## CsCl-type ReTi
r2SCAN meta-GGA results
optical dielectric constant (real part, 633 nm): 3.1
imaginary permittivity ε″ at 633 nm: 13

## MgNiCu2 in P4/mmm
r2SCAN meta-GGA results
optical dielectric constant (real part, 633 nm): -6.2
imaginary permittivity ε″ at 633 nm: 19

## Ga₄Pd₅Y₂ in Fmmm
r2SCAN meta-GGA results
optical dielectric constant (real part, 633 nm): -5.4
imaginary permittivity ε″ at 633 nm: 12

## In₂Pd₂RhSnY₃ in Amm2
r2SCAN meta-GGA results
optical dielectric constant (real part, 633 nm): 5.0
imaginary permittivity ε″ at 633 nm: 17